Computed values

[r2SCAN+rVV10] Ta(NtBu)(NEt2)3 adsorbed on amorphous HfO2 with 6.7 OH per nm², coverage 0.42 per nm², reacted: TaC16H40N4 (with H from the surface, on O) (remark: not checked against measurements; one small patch, and a learned potential made the glass; other products may be lower): E_ads for reactive adsorption from the gas phase (negative if exothermic) = -1.97 eV
[ωB97M-V//r2SCAN+rVV10] AlMe3 adsorbed on Si(100)-(2×1), with one F on each dimer atom, coverage 0.85 per nm², reacted: split into AlC2H6F (with F from the surface, on F) and CH3 (on Si), 1 Al-C bond opened (remark: not checked against measurements; counts from the monomer, though the vapour can be largely dimers; other products may be lower): E_ads for reactive adsorption from the gas phase (negative if exothermic) = -2.38 eV
[r2SCAN+rVV10] RuCp2/Ti(0001) (clean surface), coverage 0.84 per nm², reacted: split into RuC10H8 (on Ti) and 2 × H (on Ti), 1 Ru-C and 2 C-H bonds opened (remark: this method missed its lab check; the slab's magnetism is unchecked; the slab's magnetism is probably much exaggerated; other products may be lower): E_ads for reactive adsorption from the gas phase (negative if exothermic) = -5.96 eV
[RPBE-D3//r2SCAN+rVV10] acetic acid adsorbed on bare α-Al2O3(0001), coverage 0.73 per nm², reacted: split into C2H3O2 (on Al) and H (on O), 1 O-H bond opened (remark: other products may be lower): E_ads for reactive adsorption from the gas phase (negative if exothermic) = -2.16 eV
[r2SCAN+rVV10] HBr on pristine hexagonal wurtzite ZnO(101̄0), coverage 0.75 per nm², reacted: split into Br (on Zn) and H (on O), 1 Br-H bond opened (remark: not checked against measurements; other products may be lower): E_ads for reactive adsorption from the gas phase (negative if exothermic) = -2.44 eV
[RPBE-D3//r2SCAN+rVV10] SO₂(ads) on a-SiO₂, OH site density 4.1 /nm², coverage 0.69 per nm², reacted: 1 of its O on 1 Si, its S on 1 O, inserted into a surface bond, and in the surface 1 Si-O bond opened (remark: the same calculation in r2SCAN+rVV10 missed its lab check; one small patch, and a learned potential made the glass; the surface is metastable, as it has a lower form; other products may be lower): E_ads for reactive adsorption from the gas phase (negative if exothermic) = -0.53 eV
[vdW-DF2] B₂H₆ on clean W(110), coverage 0.88 per nm², reacted: split into BH3 (on W), BH2 (on W) and H (on W), 3 B-H bonds opened (remark: the same calculation in r2SCAN+rVV10 missed its lab check; other products may be lower): E_ads for reactive adsorption from the gas phase (negative if exothermic) = -2.04 eV
[rev-vdW-DF2] AsH₃ on a distorted clean cubic TaN(100) surface, coverage 0.65 per nm², reacted: split into AsH2 (on Ta) and H (on Ta), 1 As-H bond opened (remark: the same calculation in r2SCAN+rVV10 missed its lab check; the thin slab distorts; the surface is metastable, as it has a lower form; other products may be lower): E_ads for reactive adsorption from the gas phase (negative if exothermic) = -1.91 eV
[vdW-DF2] InI₃ on clean Cu(111), coverage 1.14 per nm², reacted: split into In (on Cu) and 3 × I (on Cu), 3 I-In bonds opened (remark: the same calculation in r2SCAN+rVV10 missed its lab check; counts from the monomer, though the vapour can be largely dimers; other products may be lower): E_ads for reactive adsorption from the gas phase (negative if exothermic) = -2.52 eV
[ωB97M-V//r2SCAN+rVV10] XeF2 adsorbed on Si0.5Ge0.5(100)-(2×1), with one H on each dimer atom, coverage 0.82 per nm², reacted: split into Xe (unbound), F (on Si) and F (on Ge), 2 Xe-F bonds opened (remark: not checked against measurements; one random arrangement of the alloy; other products may be lower): E_ads for reactive adsorption from the gas phase (negative if exothermic) = -6.37 eV
[vdW-DF2] EtI adsorbed on bare Ru(0001), coverage 0.99 per nm², reacted: split into C2H5 (on Ru) and I (on Ru), 1 I-C bond opened (remark: the same calculation in r2SCAN+rVV10 missed its lab check; other products may be lower): E_ads for reactive adsorption from the gas phase (negative if exothermic) = -1.93 eV
[vdW-DF2] XeF2 adsorbed on TiN(111), with a full layer of O in the places of the next N, coverage 1.08 per nm², reacted: split into Xe (unbound) and 2 × F (on Ti), 2 Xe-F bonds opened (remark: not checked against measurements; an idealized termination; other products may be lower): E_ads for reactive adsorption from the gas phase (negative if exothermic) = -8.13 eV
[RPBE-D3//r2SCAN+rVV10] MeCHO adsorbed on bare α-MoO3(010), coverage 0.77 per nm², reacted: 1 of its C on 1 O, rearranged, and in the adsorbate 1 C-H bond opened and 1 O-H bond formed (remark: other products may be lower): E_ads for reactive adsorption from the gas phase (negative if exothermic) = -0.57 eV
[HSE06-D3//r2SCAN+rVV10] AlMe3 adsorbed on bare rutile TiO2(110), coverage 0.87 per nm², reacted: split into AlCH3 (on O) and C2H6 (unbound), 2 Al-C bonds opened and 1 C-C bond formed (remark: not checked against measurements; depends on the slab's thickness; counts from the monomer, though the vapour can be largely dimers; other products may be lower): E_ads for reactive adsorption from the gas phase (negative if exothermic) = -3.42 eV